1. bare W(110) versus amorphous Si3N4 with surface densities of 4.3 nm⁻² NH2 and 4.3 nm⁻² NH, initial uptake of Hf(NO3)4 after the inhibitor acetylacetone (enol) (100 Pa; a full layer wherever it stays), under 10 Pa of precursor: transition-state theory on r2SCAN+rVV10 (no better than guessing on published processes) (remark: this method missed its lab check on sticking probabilities; first steps on ideal surfaces, not a film's selectivity; one patch of a glass that a learned potential made; the slab has a lower form; this approach missed its lab check on selectivity; uptake on Si3N4 may be too high; uptake on W(110) may be too high) log10 of the relative uptake rate on W(110) versus Si3N4 at 150 °C 0.0, log10 of the relative uptake rate on W(110) versus Si3N4 at 250 °C 0.7, log10 of the relative uptake rate on W(110) versus Si3N4 at 350 °C 1.7